First-principles data

When Mn on Ga's site next to Sn on Ga's site in wurtzite GaN (P63mc) (charge +1, spin 2, about C1 symmetry, nucleus: Sn with 4 N at 2.02 to 2.05 Å, part of the defect, 3.27 Å from the atom with the most spin) is calculated with PBEsol on HSE06 geometries (remark: the isotropic part lacks core polarization), the isotropic ¹¹⁹Sn hyperfine coupling a is -54.3 MHz and the axial ¹¹⁹Sn hyperfine coupling b (A∥ = a + 2b) is -1.99 MHz. When Au on Sn's site in rutile SnO2 (P42/mnm) (charge -1, spin 1, about D2h symmetry, nucleus: Sn with 6 O at 2.02 to 2.08 Å, 3.73 Å from the atom with the most spin, mean of 4 alike) is calculated with PBEsol on HSE06 geometries (remark: the ground state is unsure; the isotropic part lacks core polarization), the isotropic ¹¹⁹Sn hyperfine coupling a is -164 MHz and the axial ¹¹⁹Sn hyperfine coupling b (A∥ = a + 2b) is -3.77 MHz.